Computed values

| Formula | Space group | measured | Theory | Static dielectric constant |
|---|---|---|---|---|
| tetragonal CdRb₂F₄ | I4/mmm | - | r²SCAN+rVV10 | 9.8 |
| rhombohedral ThCaP₂ | R3̄m | - | r²SCAN+rVV10 | 27.2 |
| monoclinic ScHgCsSe₃ | P2₁/m | - | r²SCAN+rVV10 | 17.1 |
| monoclinic Sr₃Li₄Si₂N₆ | C2/m | - | r²SCAN | 20.9 |
| tetragonal CaLi₂SiO₄ | I4̄2m | - | r²SCAN | 9.2 |
| sodalite (Al₃Na₄Si₃O₁₂Cl) | - | static permittivity = 6.8 (sodalite) | r²SCAN | 4.8 |
| Bi3SbTe2Se4 | R3m | - | r²SCAN+rVV10 | 105.3 |
| trigonal LiNaSO₄ | - | - | r²SCAN | 6.3 |
| tetragonal KBF₄ | I4̄2m | - | GGA-PBEsol | 4.4 |
| monoclinic BaTeO₃ | P2₁/m | BaTeO3 (phase not stated): static permittivity = 10 (ceramic, microwave frequency) | r²SCAN+rVV10 | 11.8 |
| orthorhombic OsRuGe₂Si | Pbcn | - | r²SCAN+rVV10 | 56.3 |
| CsLiMoO4 | Cm | - | r²SCAN+rVV10 | 5.5 |
| rhombohedral ZnSiB₂O₆ | R3̄ | - | HSE | 9.8 |
| IrBrCl2 | C2/m | - | r²SCAN+rVV10 | 5.4 |
| trigonal AcLiSbH | P3m1 | - | HSE | 18.5 |
| cubic InPdTiLi | F4̄3m | - | r²SCAN | 32.4 |
| ZrIrBi | F-43m | - | r²SCAN | 24.6 |
| orthorhombic TiZrO₄ | Pnc2 | TiZrO4 (phase not stated): static permittivity = 39 (ceramic, cation-ordered, at 8.6 GHz) | r²SCAN | 37.8 |
| tetragonal GaTlTe₂ | I4/mcm | - | r²SCAN+rVV10 | 31.4 |
| monoclinic CdLi₂F₄ | C2/m | - | r²SCAN | 7.2 |
| rhombohedral LaGaO3 | R-3c | LaGaO3 (distorted perovskite, Pnma): static permittivity = 25 | r²SCAN | 30.8 |
| Ge3Br4Cl2 | P-1 | - | r²SCAN+rVV10 | 50.8 |
| orthorhombic NaLi₂B₃F₁₂ | Cmcm | - | r²SCAN | 5.6 |
| orthorhombic Hf₂SrRaO₆ | Cmmm | - | r²SCAN | 39.5 |